Simulation summary

[DFT-PBE] orthorhombic PrSiB3 (Cmmm, No. 65): density = 5.05 g cm⁻³, decomposition energy ΔE_d (compound minus competing phases) = 41 meV per atom, DOS(E_F) = 0.21 per eV per atom
[DFT (r2SCAN)] Ba3Tc2O7 (I4/mmm): largest atomic magnetic moment = 1.52 Bohr magnetons, volume magnetization μ_0M = 0.00 T, energy gain of the FM state over the most stable alternative spin configuration = -333 meV per magnetic atom
[hybrid DFT (HSE06)] tetragonal CrAg3O4Cl (P4/nmm, No. 129): calculated lowest direct bandgap = 2.60 eV
[r2SCAN+rVV10] CuHgTeBr (Pmma): magnetization M = 0.0 μB per atom
[r2SCAN+U] monoclinic Cs2NiO4 (C2/m, No. 12): mean atomic volume = 29 Å³ per atom
[r2SCAN+rVV10] cubic Cs2RuCl6 (cesium hexachlororuthenate(IV)) (Fm-3m, No. 225): calculated energy band gap = 0.4 eV
[rev-vdW-DF2] monoclinic Al2Bi3Te3I2Br7 (Cm, No. 8): formation energy per atom = -0.7 eV per atom
[r2SCAN+rVV10] cubic CsNiBr3 (cesium nickel bromide) (Pm-3m, No. 221): density = 5.20 g cm⁻³, decomposition energy ΔE_d (compound minus competing phases) = 77 meV per atom, atomisation energy per atom = 3.23 eV per atom